Task: estimate the optB88-vdW on rev-vdW-DF2 geometries result for an ordered monolayer of the thiol C18H38S (R-SH → RS* + ½ H2, R = octadecyl) on clean θ-TaN(0001) (Ta-terminated) (3.84 molecules per nm², 2 per cell) (remark: this kind of calculation missed its lab check; such changes were mostly too negative; noisy by about 0.05 eV).
Answer: work function change upon coating -1.87 eV

Q: What does BEEF-vdW on rev-vdW-DF2 geometries give for an ordered monolayer of the alcohol C12H26O (R-OH → RO* + H*, R = dodecyl, H* on a surface anion) on clean rutile SnO₂(110) (2.33 molecules per nm², 1 per cell) (remark: this kind of calculation missed its lab check; sensitive to the slab's thickness; such changes were mostly too negative)?
A: The work function change upon coating (vacuum level shift, no band bending) is -1.18 eV.

Task: estimate the rev-vdW-DF2 result for an ordered monolayer of the phosphonic acid C12H27O3P (R-PO(OH)2 → RPO3H* + H*, R = dodecyl, H* on a surface anion) on clean (001) surface of monoclinic ZrO₂ (2.48 molecules per nm², 2 per cell) (remark: this kind of calculation missed its lab check; such changes were mostly too negative; the surface may rebuild to a lower form; protons moved, so the layer isn't quite the equation's product; includes a rearrangement of the surface).
Answer: work function change upon coating (vacuum level shift, no band bending) -1.73 eV

Q: What does optB88-vdW on rev-vdW-DF2 geometries give for an ordered monolayer of the alcohol C18H38O (R-OH → RO* + H*, R = octadecyl, H* on a surface anion) on clean rutile TiO₂(110) (3.49 molecules per nm², 2 per cell) (remark: this kind of calculation missed its lab check; sensitive to the slab's thickness; such changes were mostly too negative; protons moved, so the layer isn't quite the equation's product)?
A: The work function change upon coating (vacuum level shift, no band bending) is -1.69 eV.

Task: estimate the r2SCAN+rVV10 on rev-vdW-DF2 geometries result for an ordered monolayer of the thiol C8H18S (R-SH → RS* + H*, R = octyl, H* on a surface anion) on clean hexagonal La₂O₃(0001) slab (3.74 molecules per nm², 2 per cell) (remark: this kind of calculation missed its lab check; such changes were mostly too negative; includes a rearrangement of the surface).
Answer: work function change upon coating (vacuum level shift, no band bending) -0.38 eV

Q: What does rev-vdW-DF2 give for an ordered monolayer of the phosphonic acid C10H6F17O3P (R-PO(OH)2 → RPO3H* + ½ H2, R = 1H,1H,2H,2H-perfluorodecyl) on bare Ni(111) (3.21 molecules per nm², 1 per cell) (remark: this kind of calculation missed its lab check; such changes were mostly too negative)?
A: The work function change upon coating is 0.18 eV.

Q: What does r2SCAN+rVV10 on rev-vdW-DF2 geometries give for an ordered monolayer of the phosphonic acid C11H25O4P (R-PO(OH)2 → RPO3H* + H*, R = 11-hydroxyundecyl, H* on a surface anion) on clean GaN(101̄0) (2.43 molecules per nm², 2 per cell) (remark: this kind of calculation missed its lab check; such changes were mostly too negative; protons moved, so the layer isn't quite the equation's product)?
A: The work function change upon coating (vacuum level shift, no band bending) is 1.88 eV.

Task: estimate the optB88-vdW on rev-vdW-DF2 geometries result for an ordered monolayer of C6H6O (R-OH → RO* + ½ H2, R = phenyl) on bare (110)-oriented tungsten surface (4.04 molecules per nm², 2 per cell) (remark: this kind of calculation missed its lab check; such changes were mostly too negative; noisy by about 0.05 eV; a ring has leant over, and binds through its carbons).
Answer: work function change upon coating -1.17 eV